## Zr2IrAl3 (P6_3/mmc), (20-21) surface
r2SCAN results
surface energy: 1.84 J/m²

## ZrWN2 (P4/mmm), (110) surface
r2SCAN results
remark: perhaps lowered by a distortion
surface energy: 1.06 J/m²

## PbAlO(BO3) (Pnma), (012) surface
r2SCAN results
surface energy: 0.78 J/m²

## MoRu2 (Cmcm), (310) surface
r2SCAN results
surface energy: 2.67 J/m²

## MnFeGa (Pnma), (103) surface
r2SCAN results
surface energy: 1.66 J/m²

## β-NaFeO2-type MgSnN2, (010) surface
r2SCAN results
surface energy: 1.76 J/m²

## Au, (110) surface
r2SCAN results
surface energy: 1.00 J/m²
expt.: Au (fcc, Fm-3m): mean surface energy 1.4 J/m² (solid surface tension)

## Mn5Co6Al (Cmmm), (100) surface
r2SCAN results
surface energy: 2.41 J/m²

## MgSiAsP (Cc), (20-1) surface
r2SCAN results
surface energy: 0.82 J/m²

## InAl2N3 (Cmc2_1), (150) surface
r2SCAN results
surface energy: 1.97 J/m²

## Pb3SnTe4 (R-3m), (12-38) surface
r2SCAN+rVV10 results
surface energy: 0.39 J/m²

## Mg2V2O7 (C2/m), (20-1) surface
r2SCAN results
surface energy: 0.75 J/m²